Simulation summary

Formula  Space group  experiment  Method  Remark  Highest zone-center phonon [cm-1]
Al₂B₂KNaO₇  C2  -  r2SCAN meta-GGA  without LO-TO splitting  1297
BeBr₅LiPd  C2/m  -  r2SCAN+rVV10  without LO-TO splitting  551
1T-Sc2CCl2  P-3m1  -  r2SCAN+rVV10  without LO-TO splitting  607
KO₄RbW  C2/m  -  r2SCAN meta-GGA  without LO-TO splitting  940
B₁₆Ba₇O₃₁  C2  -  r2SCAN meta-GGA  without LO-TO splitting  1554
Hf2ZrS6  P-31m  -  r2SCAN meta-GGA  without LO-TO splitting  325
PdAl2S4  I4/m  -  r2SCAN+rVV10  without LO-TO splitting  505
CsNa₂O₄Rb  P3̄m1  -  r2SCAN meta-GGA  without LO-TO splitting  808
NaTlAl2Se4  I422  -  r2SCAN+rVV10  without LO-TO splitting  409
F₆O₂TiW  Amm2  -  r2SCAN+rVV10  without LO-TO splitting  1009
Ge₂Hg₂O₅  C2/m  -  HSE06 hybrid DFT  without LO-TO splitting  912
MoRb₂Se₄  Pnma  -  r2SCAN+rVV10  without LO-TO splitting  362
Na2LiAlF6  R3  -  r2SCAN+rVV10  without LO-TO splitting  599
TiS₃ (titanium trisulfide)  P2₁/m  highest zone-centre phonon = 562 cm⁻¹ (298 K, Ag mode, Raman)  r2SCAN meta-GGA  without LO-TO splitting  573
CaMgSi (calcium magnesium silicide)  F4̄3m  -  r2SCAN+rVV10  without LO-TO splitting  280
Li2BrO2(ClO2)  Cm  -  r2SCAN+rVV10  without LO-TO splitting  873
LiInTe2  P3m1  -  r2SCAN+rVV10  without LO-TO splitting  329
albite (AlNaO₈Si₃)  -  -  HSE06 hybrid DFT  without LO-TO splitting  1172
cooperite (platinum(II) sulfide)  -  -  r2SCAN meta-GGA  without LO-TO splitting  474
BiBr₂Li₃Se₂  P3m1  -  r2SCAN+D4  without LO-TO splitting  387
chalcopyrite CaGeN₂  -  -  r2SCAN meta-GGA  without LO-TO splitting  785
La₅O₁₂Sc₃  P1̄  -  r2SCAN meta-GGA  without LO-TO splitting  641
PbF₄ (lead tetrafluoride)  I4/mmm  -  r2SCAN meta-GGA  without LO-TO splitting  602
BiS₃Sb  P2₁/m  -  r2SCAN meta-GGA  without LO-TO splitting  329